DFT results

compound	space group	case	functional	remark	result
reaction chd* → cyclo[CH2CHCHCHCHCH]* + H* on Al/Ru-terminated RuAl(110)	-	chd: 1,3-cyclohexadiene	RPBE//rev-vdW-DF2	-	activation barrier relative to the adsorbed reactant 0.29 eV; saddle-point energy with respect to the gaseous reactant -0.42 eV
one Ne atom on free-standing graphene with a four-atom hole (one C and its three neighbours)	-	-	rev-vdW-DF2 on r2SCAN+rVV10 geometries	r2SCAN+rVV10 missed its lab check on the few such cases measured; partly strain, at r2SCAN+rVV10's lattice constant	relative energy of the membrane-crossing TS (free gas + sheet = 0) 1.65 eV; permeation barrier height E(TS) − E(physisorbed) 1.69 eV
the reaction CH3OH* → CH3* + OH* on Ru(10-15) precovered with 1.2 dmpd per nm²	-	1.69 nm² cell, dmpd: 2,4-dimethylpentadienyl	r2SCAN+rVV10//rev-vdW-DF2	the same calculation in rev-vdW-DF2 missed its lab check on clean surfaces' barriers; the clean surface was searched harder than the layer; the clean surface's cell may differ in width	ΔETS relative to the clean surface (gas-phase reference for both) 0.36 eV
gallium vacancy near the heterointerface of pseudomorphic Al0.5Ga0.5N grown on GaN(0001)	-	depth 1.0 Å in GaN, interface 1 = Ga-polar (0001) GaN meeting Al0.5Ga0.5N, 4 N nearest neighbours	DFT-HSE06	one site in one model; a broken-symmetry spin state; this method missed its lab check	U_eff (q = 0) 0.71 eV
quartz (SiO2)	P3_221, #154	Li(i)-Sn(Si) associate, charge 0, spin 1/2, about C1 symmetry, nucleus: Li with 4 O at 1.83 to 2.00 Å and 1 Si at 2.59 Å, part of the defect, 2.9 Å from the atom with the most spin	DFT-HSE06	-	A(⁷Li) principal value (smallest in magnitude) -0.17 MHz; A(⁷Li) principal value (middle in magnitude) 0.51 MHz; ⁷Li principal hyperfine coupling constant of largest magnitude 2.86 MHz
amorphous InGaO_x (In/Ga = 2/1)	-	O atom (bonded to 2 In and 1 Ga at 1.84 to 2.15 Å), no defects, quench #3	DFT-r2SCAN	such values missed their lab check; a learned potential made the glass	¹⁷O quadrupolar coupling constant C_Q 3.76 MHz; quadrupole asymmetry parameter η 0.58
aqueous-phase ligand exchange [Pd(C2H4NO2)(H2O)2]⁺ + C2H4NO2⁻ → [Pd(C2H4NO2)2] + 2 H2O	-	ligand, in any protonation state: glycinate	LC-ωPBE-D3(BJ)/SMD//B3LYP-D4 with no outer waters	the same calculation in ωB97M-V/SMD missed its lab check; the method's mean absolute error on like measurements is 10.4 log units; a structure keeps a stray imaginary mode	log10 of the stability constant at 25 °C 22.1
4H-SiC	-	Ga(Si)-C(Si) associate, 4H polytype, charge 0, Cs symmetry, atom: the defect's C, with 4 C as neighbours	DFT-r2SCAN	-	highest local vibrational mode (LVM) frequency with only this atom allowed to move 727 1/cm; Einstein-oscillator wavenumber ν̃_E for one atom vibrating along its second-stiffest axis in an otherwise rigid lattice 671 1/cm; lowest principal Einstein frequency of the atom with the rest of the lattice held fixed 623 1/cm
reaction Si2H6* → SiH3SiH2* + H* on Ni-terminated δ-Ni2Si(100) (axes b < a < c) precovered with 5.7 Cl per nm²	-	periodic surface cell of 1.05 square nanometres	rev-vdW-DF2	this method missed its lab check on clean surfaces' barriers; the layer rearranges into a higher form than its reference, and a lower one may exist; an adsorbate has partly split; the barrier may be too high, as the path starts above the reactants' lowest state; the saddle has no imaginary mode on a rigid slab	reverse barrier height, Eb,rev, from products at infinite separation on the surface 0.97 eV
Pt(CH2CHCH2)2 adsorbed on the Pt (111) facet	-	-	RPBE//rev-vdW-DF2	the same calculation in rev-vdW-DF2 missed its lab check on binding energies	harmonic ΔG_ads at 200 °C, 10 Pa 0.26 eV; harmonic ΔG_ads at 300 °C, 10 Pa 0.56 eV; harmonic ΔG_ads at 400 °C, 10 Pa 0.86 eV
hydroxylated rutile SnO2(110), with 4.7 terminal OH and 4.7 bridging OH per nm²	-	ordered monolayer of the silanetriol C12H28O3Si (O-H* + R-Si(OH)3 → O-Si(OH)2R* + H2O, R = dodecyl), Γ = 3.11 molecules nm⁻², 2/cell	rev-vdW-DF2	this kind of calculation missed its lab check; sensitive to the slab's thickness; such changes were mostly too negative; the silanes aren't cross-linked	surface-dipole contribution to the work function change on coating (vacuum-level step, no band bending) 0.22 eV
amorphous In-Ga-Zn-O (In:Ga:Zn = 3:2:1)	-	O atom (bonded to 3 In; 3.19 Å from the defect) at an O vacancy (charge +2; the missing O was bonded to 1 In and 2 Ga; nearest metals Ga at 1.9 Å, Ga at 2.1 Å, In at 2.1 Å, In at 3.3 Å and Ga at 3.5 Å)	DFT-r2SCAN	such values missed their lab check; a learned potential made the glass; includes a lasting rearrangement of the glass	¹⁷O quadrupolar coupling constant C_Q 4.82 MHz; quadrupole asymmetry parameter η 0.29
bare Ir(111)	-	band of the antisymmetric C-H stretch of CH3 bonded to Si (6 modes per cell) at the reacting site before the step SiMe3* → SiMe2* + Me* (earlier: SiMe3(NMe2) dissociates at its bond to NMe2), 1.0 nm² cell	DFT-PBEsol	not checked against measurements	IR intensity per cell with the field normal to the surface 15 km/mol
an O vacancy near the interface of GeO2 on Ge(001)	-	0.4 Å into the amorphous GeO2 from interface 1	TASK	one site in one model; a metastable level in HSE06; the same calculation in HSE06 missed its lab check	(-1/-2) charge transition level above the Ge VBM 0.58 eV
PF3 adsorbed on the Ru/Si-terminated (110) facet of RuSi with CsCl-type structure at an Si precoverage of 14.4 per nm²	-	periodic surface cell of 0.97 square nanometres	RPBE//rev-vdW-DF2	the same calculation in rev-vdW-DF2 missed its lab check on clean surfaces; an adsorbed state may be short-lived	ΔE_ads (negative for stable adsorption) 0.10 eV
hydroxylated α-Al2O3(0001) slab carrying 15.3 bridging OH groups per square nanometer of surface	-	N atom (in C10H24N3W; bonded to C and W; accepting an H bond from O; one of 2 alike) of the adsorbed product of the step O-H* + W(NtBu)2(NMe2)2 → O-W(NtBu)2(NMe2)* + HNMe2, adsorbed at a surface density of 0.73 × 10¹⁴ per cm²	r2SCAN ΔSCF on r2SCAN+rVV10 geometries	its lab check passed, but had no case like this; the product may have lower forms	N 1s BE (vs. E_vac of the adsorbate-free surface, one-point calibration to experiment) 400.46 eV
C	Fd-3m, #227	N(C)-Mg(C) associate, charge +1, spin 1, about C3v symmetry, nucleus: N with 3 C at 1.49 Å and 1 Mg at 1.80 Å, part of the defect, 3.02 Å from the atom with the most spin	DFT-HSE06	-	¹⁴N isotropic hyperfine coupling constant -1.75 MHz; dipolar hyperfine coupling T of ¹⁴N (A∥ = A_iso + 2T) -0.02 MHz; CQ(¹⁴N) -6.91 MHz; η 0.00; Voronoi atomic spin population ρ 0.000 electrons; s-projected spin magnetization within the atom's PAW sphere -0.001 electrons
monoclinic ZrO2	P2_1/c, #14	Hf(Zr)-C(O) associate, charge +1, spin 1/2, on the O site with 3 Zr at a mean 2.09 Å, about C1 symmetry, nucleus: Zr with 7 O at 2.07 to 2.25 Å, 3.06 Å from the atom with the most spin	DFT-HSE06	the isotropic part is numerically unsure by about 3 MHz; the isotropic part lacks core polarization	⁹¹Zr principal hyperfine coupling constant of smallest magnitude -3.82 MHz; intermediate-magnitude principal value of the ⁹¹Zr hyperfine tensor -4.55 MHz; ⁹¹Zr principal hyperfine coupling constant of largest magnitude -7.38 MHz
amorphous organosilicate dielectric (SiCOH) with a CH2 bridge fraction of 0.25 (model composition Si32C16O48H32)	-	reaction Si-C + CH3OH → Si-OCH3 + H-C of one molecule with one Si-C bond, representative scissile bond of 1.85 Å, attacked Si center bearing 2 O and 2 C, departing C bearing 2 H and 2 Si, angled 109°, 109° and 110° from that bond	transition-state theory on r2SCAN+rVV10	not checked against measurements; the glass is a bond-switching model; may be several orders of magnitude too high; no tunnelling or back reaction	log10 rate coefficient (s⁻¹, molecule already at the bond, 25 °C) -19.3; reaction rate per bond at 25 °C in equilibrium with a gas reservoir at 1 bar (log10 of the value in s⁻¹) -26.4
amorphous InGaZnO4 (cooled at 3 K/ps)	-	Ga atom (with a share of the trapped electrons; neighbours O at 1.86, 1.87 and 1.91 Å; nearest metal In at 2.64 Å; 2.58 Å from the defect) at an O vacancy holding one H (charge -1; as H on metal; the missing O was bonded to 1 In, 1 Ga and 1 Zn; nearest metals Zn at 1.7 Å, In at 2.0 Å, Ga at 2.6 Å, Ga at 3.4 Å and Ga at 3.6 Å)	HSE06 ΔSCF on r2SCAN geometries	not checked against measurements; a learned potential made the glass; metals trap two of the electrons, and in HSE06 such forms are almost never as stable as charge +1; without the cell's charged background, about 0.2 eV higher per unit of positive charge	Ga 2p core-level shift (CLS) from the mean Ga binding energy in the pristine film -0.39 eV
adsorbate-free Ti(0001) surface	-	ordered monolayer of the phosphonic acid C4H11O3P (R-PO(OH)2 → RPO3H* + ½ H2, R = butyl), Γ = 3.85 molecules nm⁻², 2/cell	rev-vdW-DF2	not checked against measurements; r2SCAN+rVV10's magnetism here may be an artefact; without spin, though the layer may be magnetic	monolayer formation energy per molecule from the uncoated substrate and the vapor (negative values favorable) -4.07 eV; areal reaction energy ΔE/A (uncoated surface and gas as reference, ΔE < 0 favorable) -15.7 eV/nm²
bare Ta(110)	-	ordered monolayer of the amine C18H39N (R-NH2 → RNH2*, R = octadecyl), 4.35 molecules per nm², 1 per cell	r2SCAN+rVV10 on rev-vdW-DF2 geometries	this kind of calculation missed its lab check; such changes were mostly too negative	work-function modification Δϕ due to the coating -2.99 eV
fluorinated wurtzite ZnO(10-10), with 11.9 F per nm²	-	Cl atom (bonded to 2 Zn of the surface) of reacted AlCl3 (split into AlCl2 (on F and O) and Cl (on Zn)), coverage 0.75 per nm²	r2SCAN ΔSCF on r2SCAN+rVV10 geometries	its lab check passed, but had no case like this; the surface is metastable, as it has a lower form; other products may be lower	Cl 2p3/2 BE (vs. E_vac of the adsorbate-free surface, one-point calibration to experiment) 205.59 eV
amorphous In-Ga-Zn oxide (In:Ga:Zn = 2:1:3)	-	Zn atom (bonded to 4 O; 2.91 Å from the defect) at an O vacancy holding one H (charge +1; as H on metal; the missing O was bonded to 2 In and 2 Zn; nearest metals Zn at 2.0 Å, In at 2.3 Å, In at 2.3 Å, Zn at 3.0 Å and Zn at 3.1 Å)	DFT-r2SCAN	such values missed their lab check; a learned potential made the glass	C_Q(⁶⁷Zn) 18.6 MHz; quadrupole asymmetry parameter η 0.37
the reaction W((CH3)3CN)2(N(CH3)2)2(g) + 2 AlH3(N(CH3)3)(g) → W(s) + 2 AlH3(g) + 6 CH3NCH2(g) + 3 C2H6(g)	-	-	rev-vdW-DF2	this method missed its lab check, putting depositions too far uphill	reaction energy (electronic) 8.23 eV; ΔG_rxn (200 °C, each gas at 1 bar) 1.27 eV; ΔG_rxn (300 °C, each gas at 1 bar) -0.01 eV; ΔG_rxn (400 °C, each gas at 1 bar) -1.28 eV
β-Si3N4(0001) surface terminated with 6.0 NH2 and 6.0 NH per nm²	-	band of the bend of NH bonded to Hf and Si (one mode per cell) at the reacting site after the step N-H* + N-HfCl3* → (N)2HfCl2* + HCl (earlier: HfCl4 binds at N-H and loses Cl as HCl), slab model with a cell area of 1.5 nm²	rev-vdW-DF2	not checked against measurements; the product may have lower forms	IR intensity per cell with the field normal to the surface 19 km/mol
reaction Ti(CH3CH(CH3)O)4* → Ti(CH3CH(CH2)O)(CH3CH(CH3)O)3* + H* on Si/Ti-terminated C54-TiSi2(131) (axes a < b < c)	-	-	rev-vdW-DF2	this method missed its lab check	activation barrier relative to the adsorbed reactant 1.36 eV; saddle-point energy with respect to the gaseous reactant -2.38 eV
extra Rh atom in densified amorphous SiO2	-	charge state q = 0, lowest-energy site per supercell, averaged over supercells	HSE06 on r2SCAN geometries	not checked against measurements; the glass is a bond-switching model	E_sol vs. isolated Rh atom -0.99 eV
oxygen vacancy with incorporated nitrogen near the interface between amorphous Al2O3 and the amorphous InGaZn4O7 beneath it	-	0.2 Å into the a-Al2O3 from interface 1	TASK	one site in one model; shallow levels aren't counted; the defect moves or rebonds away from this site; includes a wider rearrangement of the stack; a charge that is stable in HSE06 wasn't tried in r2SCAN	stable charge state at the VBM of amorphous InGaZn4O7 4 e
amorphous In-Zn oxide (In:Zn = 1:1)	-	Zn atom (bonded to 4 O at 1.92 to 2.02 Å) (the lower in coupling of 2 such), defect-free, quenched sample 7	DFT-r2SCAN	such values missed their lab check; a learned potential made the glass	C_Q(⁶⁷Zn) 16.8 MHz; quadrupole asymmetry parameter η 0.48
amorphous In-Ga-Zn-O (In:Ga:Zn = 2:3:1)	-	In atom (bonded to 5 O; to 6 O without the defect; 2.46 Å from the defect) at an O vacancy (charge +2; the missing O was bonded to 2 In and 2 Ga; nearest metals Ga at 2.4 Å, In at 2.5 Å, Ga at 2.6 Å, In at 2.9 Å and In at 3.6 Å)	LAK on r2SCAN geometries	such values missed their lab check, which had only other elements; a learned potential made the glass	¹¹⁵In nuclear quadrupole coupling constant (C_Q) 180 MHz
an O vacancy with added H near the interface of HfO2 on GaN(0001)	-	0.8 Å into the amorphous HfO2 from interface 1, the Ga face, (0001), of GaN against HfO2	DFT-HSE06	one site in one model; includes a wider rearrangement of the stack; not checked against measurements	EB for H relative to H_i 4.6 Å into a-HfO2 (EF at GaN CBM, EB > 0 bound) 0.06 eV